When WS₂ (3 layers, stacking AbA/CaC/AbA) (registry given bottom first, anions in caps, symmetric dual-gate FET doping, electronic T = 300 K, frozen ions) is calculated with r2SCAN+rVV10 (remark: not checked against measurements), the share of the carriers on layer 1 from the bottom with 0.3×10¹³ holes per cm² is 0.23, the share of the carriers on layer 2 from the bottom with 0.3×10¹³ holes per cm² is 0.54, the share of the carriers on layer 3 from the bottom with 0.3×10¹³ holes per cm² is 0.23, the share of the carriers on layer 1 from the bottom with 0.3×10¹³ electrons per cm² is 0.21, the share of the carriers on layer 2 from the bottom with 0.3×10¹³ electrons per cm² is 0.58 and the share of the carriers on layer 3 from the bottom with 0.3×10¹³ electrons per cm² is 0.21.
We ran r2SCAN+rVV10 on a 3-layer stack of BN in Ab Ca Ab stacking (registry given bottom first, anions in caps, symmetric dual-gate FET doping, electronic T = 300 K, frozen ions) (remark: not checked against measurements) and found that its share of the carriers on layer 1 from the bottom with 0.3×10¹³ holes per cm² is 0.16, its share of the carriers on layer 2 from the bottom with 0.3×10¹³ holes per cm² is 0.69 and its share of the carriers on layer 3 from the bottom with 0.3×10¹³ holes per cm² is 0.16.